Calculated properties

r2SCAN predicts that Ta2Si [I4/mcm] has a magnetic moment of 0.00 μB/atom. HSE06 gives Ag2CrO2 [P-3m1] a magnetic moment of 0.56 μB/atom. r²SCAN+rVV10 predicts that Ca4GaSn3 [Pmm2] has a magnetic moment of 0.00 μB/atom. r2SCAN predicts that Sc2GaTe [P6_3/mmc] has a magnetic moment of 0.00 μB/atom. rev-vdW-DF2 predicts that RbCaSb [P4/nmm] has a magnetic moment of 0.00 μB/atom. r2SCAN predicts that AgMn4Se8 [F-43m] has a magnetic moment of 1.00 μB/atom. HSE06+D3 predicts that chalcopyrite GaAlN2 has a magnetic moment of 0.00 μB/atom. r2SCAN gives MnPd4Au4 [I4/mmm] a magnetic moment of 0.51 μB/atom.